First-principles data

solid Ca(C9H10BN6)2 (C9H10BN6 has SMILES c1cnn([BH-](n2cccn2)n2cccn2)c1) (molecular crystal, space group P21/c, Z = 4 in the primitive cell, hypothetical structure based on the Sr analogue) was studied in r2SCAN-D4//rev-vdW-DF2 (remark: the same calculation in rev-vdW-DF2 missed its lab check on differences between like compounds), where its molar sublimation enthalpy Δ_subH_m(298 K) equals 147.6 kJ/mol. the sublimation Ga2(C7H17N2O)2(Me)4(s) → Ga2(C7H17N2O)2(Me)4(g) (C7H17N2O has SMILES CN(C)CC([O-])CN(C)C) (molecular crystal in P1̄, 1 formula unit in the primitive cell, hypothetical structure modelled on the In analogue, disorder replaced by one ordered configuration) was studied in PBE0-D4//rev-vdW-DF2 (remark: the same calculation in rev-vdW-DF2 missed its lab check on differences between like compounds), where its molar sublimation enthalpy Δ_subH_m(298 K) equals 114.4 kJ/mol. solid Nd(C12H22NO2)3 (C12H22NO2 has SMILES CCC(C=C([O-])C(C)(C)C)=NCCOC) (molecular crystal, space group P-1, 2 formula units per primitive cell) was studied in PBE0-D4//rev-vdW-DF2 (remark: the same calculation in rev-vdW-DF2 missed its lab check on differences between like compounds), where its molar sublimation enthalpy Δ_subH_m(298 K) equals 147.0 kJ/mol. the sublimation Au2(C10H17N2)2(s) → Au2(C10H17N2)2(g) (C10H17N2 has SMILES CC1(C)CC2CC(C)(C)[N-]C2=N1) (molecular solid, SG Pbca, 4 f.u./cell) was studied in r2SCAN+rVV10//rev-vdW-DF2 (remark: the same calculation in rev-vdW-DF2 missed its lab check on differences between like compounds), where its molar sublimation enthalpy Δ_subH_m(298 K) equals 167.0 kJ/mol. Within r2SCAN+rVV10//rev-vdW-DF2, solid Pt(C8H5F3NO)2 (C8H5F3NO has SMILES [O-]C(=Cc1ccccn1)C(F)(F)F) (molecular crystal, space group P-1, 2 formula units per primitive cell) (remark: the same calculation in rev-vdW-DF2 missed its lab check on differences between like compounds) is found to have a molar sublimation enthalpy Δ_subH_m(298 K) of 158.6 kJ/mol. the sublimation Sn3(Me)6S3(s) → Sn3(Me)6S3(g) (crystalline molecular solid of P43212 symmetry, 4 formula units per primitive unit cell) was studied in r2SCAN-D4//rev-vdW-DF2 (remark: the same calculation in rev-vdW-DF2 missed its lab check on differences between like compounds), where its molar sublimation enthalpy Δ_subH_m(298 K) equals 103.2 kJ/mol. the sublimation Fe2(C4H14NSi2)4(s) → Fe2(C4H14NSi2)4(g) (C4H14NSi2 has SMILES C[SiH](C)[N-][SiH](C)C) (crystalline molecular solid, P1̄ symmetry, primitive-cell Z = 1) was studied in PBE0-D4//rev-vdW-DF2 (remark: the same calculation in rev-vdW-DF2 missed its lab check on differences between like compounds; the crystal's bond lengths may be wrong, to judge by measurements), where its molar sublimation enthalpy Δ_subH_m(298 K) equals 145.1 kJ/mol.